DFT results

formula & space group & theory & remark & highest Γ-point phonon frequency [cm^-1] \\
\hline
ordered Al$_{0.75}$In$_{0.25}$Se & Pm$\bar{3}$m & r²SCAN & without LO-TO splitting & 180 \\